According to PBEsol, Y2Ni6B (Fm-3m) has a formation energy from the elements of -0.4 eV/atom.
At the PBEsol+D3 level, a 2D sheet of B7N4P3 (No. 8) (1 monolayer) (remark: doubtful: it includes the strain energy of another functional's geometry) shows a formation energy from the elements of -0.4 eV/atom.
According to HISS, a (11-20) film of MgYPt4Al2 (about 9 Å thick (on the ordered crystal's own axes), with Cd for the outermost Mg) has a calculated band gap E_g of 0.0 eV.
At the SCAN+rVV10 level, a neutral B vacancy in HfRh3B (Pm-3m) (35-atom cell, from the pure elements) (remark: doubtful: it includes the strain energy of another functional's geometry) shows a formation energy of 0.1 eV.
According to HSE06, a neutral C-on-Si antisite (site 1 of 2) in NbTi2Si2C5 (P3m1) (30-atom cell, from the pure elements) (remark: doubtful: it includes the strain energy of another functional's geometry) has a formation energy of 4.6 eV.
According to HSE06, RbK3Ga4H4 (Pm) (remark: doubtful: it includes the strain energy of another functional's geometry) has an energy of mixing ΔE_mix (reference states: KGaH and RbGaH, both in space group R-3m) of 1.662 meV/atom.
At the r2SCAN+SOC level, the neutral V_Cu defect in Pt2Pd9Cu (No. 123) (supercell size: 48 atoms) shows a DOS within ~0.4 eV of E_F of 1.404 states/eV per atom.
At the r2SCAN+SOC level, Sn substituting for As in a sheet of Co2AsTe2 (1 in 7) (remark: doubtful) shows a work function Φ of 4.8 eV.
At the PBEsol+DMFT level, a neutral Ni vacancy (site 1 of 5) in FePt3Ni8 (P2/m) (24-atom cell) shows a maximum long-time d-shell magnetic moment in the paramagnetic phase of 2.751 Bohr magnetons and a maximum equal-time d-shell moment of 2.927 Bohr magnetons.
At the BLYP level, NiGaSnSiO6 (No. 146) (remark: doubtful: it includes the strain energy of another functional's geometry) shows an energy of mixing ΔE_mix (reference states: NiGaSi2O6 and NiGaSn2O6, both in space group R3) of 68.02 meV/atom.
According to HSE06, a film, in (10-10) orientation, of K2AlF6 (thickness ≈ 10 Å, indices referred to the ordered cell, Rb substituted for the outermost K) has a calculated band gap E_g of 0.0 eV.
According to mBEEF, Cd substituting for Ag (site 4 of 4) in Sr2Ag5Al3 (C222) (1 in 15) has a DOS within ~0.4 eV of E_F of 0.332 states/eV per atom.
At the HSE06 level, a film, in (110) orientation, of Ta3Nb4Rh (thickness ~9 Å, V replacing the outermost Nb atoms) shows a net magnetic moment μ of 0.6 μB per atom.
At the PET-OMat-S (machine-learned potential) level, Au2Zn2In (No. 139) (remark: without LO-TO splitting) shows a highest-frequency Γ mode without LO–TO splitting of 173 cm^-1.
At the PBEsol level, the Au2Cu2Sn3Bi (11-20) surface (No. 156) (film thickness 8.6 Å) shows an E_surf of 0.8 J m⁻².
According to r2SCAN+rVV10, the neutral V_Pd defect (site 2 of 2) in PtPd3Se8 (No. 12) (supercell size: 36 atoms) has a DOS within ~0.4 eV of E_F of 0.330 states/eV per atom.